* Ag2MgCr2O8 in Amm2, No. 38: r2SCAN meta-GGA K_0 64 GPa
* BaMn(CO3)F2 in P63/m: r²SCAN+U K_0 66 GPa